At the PBEsol, with HSE06's band energies level, osarsite (OsAsS) [P21/c] shows an acoustic scattering fraction of the p-type resistivity ρ_ac/ρ (nearest 5%) of 5 %, a momentum relaxation time τ_m for holes of 27 fs, a hole mobility μ_h along the most favorable axis, calculated with full matrix elements of 60 cm²/Vs, a thermopower magnitude at a hole density of 10¹⁸ cm⁻³ from the same model of 510 uV/K, a hole density-of-states effective mass (HSE06 bands) of 1.50 mₑ and a weighted hole mobility μ(m*_DOS/m_e)^(3/2) of 70 cm²/Vs.
At the PBEsol, with HSE06's band energies level, CuZn2AlSe4 [I-42m, no. 121] shows an acoustic scattering fraction of the p-type resistivity ρ_ac/ρ (nearest 5%) of 5 %, a momentum relaxation time τ_m for holes of 35 fs, a μ_h along c (tetragonal, trigonal or hexagonal) of 100 cm²/Vs, a hole mobility μ_h along the most favorable axis, calculated with full matrix elements of 100 cm²/Vs, a thermopower magnitude at a hole density of 10¹⁸ cm⁻³ from the same model of 450 uV/K and a hole density-of-states effective mass (HSE06 bands) of 0.80 mₑ.
At the PBEsol, with HSE06's band energies level, Ge2S3 [Pnma] shows an acoustic scattering fraction of the p-type resistivity ρ_ac/ρ (nearest 5%) of 15 %, a momentum relaxation time τ_m for holes of 16 fs, a hole mobility μ_h along the most favorable axis, calculated with full matrix elements of 65 cm²/Vs, a thermopower magnitude at a hole density of 10¹⁸ cm⁻³ from the same model of 460 uV/K, a hole density-of-states effective mass (HSE06 bands) of 1.21 mₑ and a weighted hole mobility μ(m*_DOS/m_e)^(3/2) of 53 cm²/Vs.
According to PBEsol, with HSE06's band energies, Mg2Al2Se3S2 [P-3m1, no. 164] has an acoustic scattering fraction of the p-type resistivity ρ_ac/ρ (nearest 5%) of 5 %, a momentum relaxation time τ_m for holes of 10 fs, a μ_h along c (tetragonal, trigonal or hexagonal) of 0.0 cm²/Vs, a hole mobility μ_h along the most favorable axis, calculated with full matrix elements of 37 cm²/Vs, a thermopower magnitude at a hole density of 10¹⁸ cm⁻³ from the same model of 420 uV/K and a hole density-of-states effective mass (HSE06 bands) of 1.07 mₑ.